Simulation summary

We ran PBE0 on AlB2N2P (space group P3m1, #156) (+1.5% equibiaxial strain in (0001), other strain components zero) and found that its theoretical electronic band gap is 1.79 eV.
When antifluorite Na2S (space group Fm-3m, #225) ((110) in-plane biaxial strain of +3%) is calculated with DFT-LDA, the theoretical electronic band gap is 2.17 eV.
When VSb2 (space group I4/mcm, #140) is calculated with GGA-PBEsol, the theoretical electronic band gap is 0.00 eV.
We ran DFT-LDA on B1 NbC (external pressure of 2 GPa) and found that its theoretical electronic band gap is 0.00 eV. Experiment gives NbC (NaCl type, Fm-3m) at ambient pressure a band gap of 0 eV (a metal, no gap).
We ran revPBE on GeS (space group R3m) and found that its theoretical electronic band gap is 0.28 eV. In experiments on GeS (Pnma), the band gap is 1.8 eV (300 K).
We ran GW (G0W0 from PBE) on ordered Mg0.5Zn0.5O (space group P3m1, #156) and found that its theoretical electronic band gap is 3.57 eV. Experimentally, Mg0.5Zn0.5O (alloy) has a band gap of 4.5 eV (film, metastable solid solution).
We ran PBE+D3(BJ) on 2H-SnS2 (space group P-3m1) (-1.6% biaxial strain in the (0001) plane) and found that its theoretical electronic band gap is 1.35 eV. As measured, unstrained SnS2 (hexagonal, P-3m1) has a band gap of 2.3 eV.
When C54 TiSi2 ((001) in-plane biaxial strain of +2%) is calculated with BLYP, the theoretical electronic band gap is 0.00 eV. Experimentally, unstrained TiSi2 (face-centred orthorhombic, Fddd) has a band gap of 0 eV (a metal, no gap).
When cubic Rb2Te is calculated with GLLB-SC, the theoretical electronic band gap is 4.90 eV. When Rb2Te (phase not stated) is measured, the band gap is 3.3 eV.
When low quartz (SiO2) ((0001) in-plane biaxial strain of +2.4%) is calculated with GGA-PBEsol, the theoretical electronic band gap is 5.58 eV. As measured, unstrained SiO2 (quartz, P3121) has a band gap of 9.0 eV (approximate).
When ordered ZnSe0.5Te0.5 (space group P-4m2, #115) is calculated with PBEsol+D3(BJ), the theoretical electronic band gap is 1.29 eV. In experiments on ZnSe0.5Te0.5 (alloy, F-43m), the band gap is 2.12 eV.
When ScInGaN3 (space group P3m1) (+0.75% biaxial strain in the (0001) plane) is calculated with BLYP, the theoretical electronic band gap is 0.94 eV.